DFT results

| Formula | Symmetry | System | Method | Remark | Magnetization M [μ_B/atom] |
|---|---|---|---|---|---|
| Mn4NiPt5 | P4/mmm | at 1.5 GPa | DFT (LDA) | doubtful | 1.58 |